## hydroxylated (0001) surface of wurtzite ZnO with 5.6 bridging OH groups per nm², C atom (in C8H21N2Sn; bonded to 3 C and Sn) of the adsorbed product of the step O-H* + Sn(tBu)(NMe2)3 → O-Sn(tBu)(NMe2)2* + HNMe2, at a coverage of 0.92/nm²
PBEsol ΔSCF on r2SCAN+rVV10 geometries results
remark: not checked against measurements; the slab has an unscreened polarization field; the product may have lower forms
core-level C 1s binding-energy shift (relative to C bonded to 3 C and Sn in gaseous Sn(tBu)(NMe2)3): -2.11 eV

## amorphous SiO₂ surface with OH at an areal density of 4.1 nm⁻², C atom (in C4H12NSi; bonded to N and 3 C) of the adsorbed product of the step O-H* + SiH2(NHtBu)2 → O-SiH2(NHtBu)* + tBuNH2, at a coverage of 0.69/nm²
PBEsol ΔSCF on r2SCAN+rVV10 geometries results
remark: not checked against measurements; one small patch, and a learned potential made the glass; the surface is metastable, as it has a lower form; the product may have lower forms
core-level C 1s binding-energy shift (relative to C bonded to N and 3 C in gaseous SiH2(NHtBu)2): 0.14 eV

## Ru(0001), with a quarter layer of O in hcp hollows (2×2), C atom (in a molecule with no bond to the surface; bonded to 3 H and Si; 1.5 Å above the adsorbate-free surface's top heavy atom) of intact adsorbed SiMe3(OMe), coverage 0.99 per nm²
r2SCAN ΔSCF on r2SCAN+rVV10 geometries results
remark: not checked against measurements
core-level C 1s binding-energy shift (relative to C bonded to 3 H and Si in gaseous SiMe3(OMe), after adding the adsorbate-free surface's work function): -0.80 eV
initial-state part of the C 1s shift (relative to C bonded to 3 H and Si in gaseous SiMe3(OMe), after adding the adsorbate-free surface's work function): 1.70 eV
final-state (screening) part of the C 1s shift (relative to C bonded to 3 H and Si in gaseous SiMe3(OMe), after adding the adsorbate-free surface's work function): -2.50 eV

## SiO2 on the polar faces of 4H-SiC, C atom (bonded to 4 Si at 1.79 to 1.86 Å; 2.8 Å from the defect's centre; 1.6 Å into the 4H-SiC from the interface at the Si face (0001) of 4H-SiC) at interstitial H (charge 0; spin moment 1 μB; 1.2 Å into the amorphous SiO2 from the interface at the Si face (0001) of 4H-SiC) in a stack
r2SCAN ΔSCF on HSE06 geometries results
remark: atoms' shifts narrowly missed their lab check; one small model of the interface; the mean of any spin-split line
C 1s core-level shift relative to the mean binding energy inside defect-free 4H-SiC: -0.71 eV